r²SCAN gives Si (110) contacted by TaSi2, with Se segregated at the interface an interface energy of 1.42 J/m².
r²SCAN predicts that Cd2SeTe (001) contacted by HfNi2Ga has an interface energy of 0.59 J/m².
r²SCAN gives VNi2 on 3C-SiC(110) an interface energy of 1.85 J/m².
r²SCAN predicts that PdGe on β-Ga2O3(100) has an interface energy of 1.66 J/m².
r²SCAN gives AlN (0001) contacted by V an interface energy of 2.21 J/m².
r²SCAN predicts that Ca2In on 6H-SiC(0001) has an interface energy of 1.37 J/m².
r²SCAN predicts that V3Si on Cd2SeTe(001) has an interface energy of 0.98 J/m².
r²SCAN predicts that Ni3Al on Si(001) has an interface energy of 0.30 J/m².